* alpha-germanium (1 1 1) surface, slab thickness 10.0 Å, H-passivated: LDA electron affinity 3.37 eV
* Pb5S4Te [C2/m], (010) surface, 6.5 Å film: HSE06 electron affinity 4.09 eV
* Sn2Ge4Se3Te3 [Cm], (010) surface, 6.3 Å film: rev-vdW-DF2 electron affinity 4.38 eV
* rhombohedral Al4C3 [R-3m], (11-20) surface, 5.0 Å film: PBE electron affinity 4.30 eV